Q: What does r2SCAN+rVV10 give for an F atom (in C2F3O2; bonded to C; one of 3 alike) of the adsorbed product of the step OH* + CF3COOH → O2CCF3* + H2O on amorphous SiO₂ bearing 4.1 OH groups per square nanometer (adsorbed at an areal density of 0.69/nm²) (remark: one small patch, and a learned potential made the glass; the surface is metastable, as it has a lower form; the product may have lower forms)?
A: The r(F-C) is 1.33 Å and the height along the surface normal, measured from the adsorbate-free slab's topmost heavy atom is 1.8 Å.

Task: estimate the r2SCAN on r2SCAN+rVV10 geometries result for a Cl atom (bonded to 2 Zn of the surface) of reacted HCl (split into Cl (on Zn) and H (on O)) on clean amorphous InGaZnO₄ surface (adsorbed at an areal density of 0.86/nm²) (remark: one small patch, and a learned potential made the glass; other products may be lower).
Answer: ground-state Bader charge of Cl -0.62 e, Bader charge of Cl with the core hole (hole charge included) 0.07 e and increase in the adsorbate's Bader electron population with the core hole (an overestimate of the charge transfer) 0.31